Calculated properties

* Al1 Au1 Mn1 (P6₃/mmc, no. 194): r2SCAN bare conduction-electron plasma energy E_p 3.76 eV, lowest bulk plasmon energy 14.44 eV, opaque-surface solar absorptance α_sol 42 %, luminous transmittance T_lum for a 10 nm thin film 21 %, mean imaginary part of the interband dielectric function from 800 to 2500 nm 35
* Ba2BSe4 (P21/m): r²SCAN+rVV10 average partial charge on barium by Bader partitioning 1.44 e, average partial charge on boron by Bader partitioning 0.73 e, average partial charge on selenium by Bader partitioning -0.90 e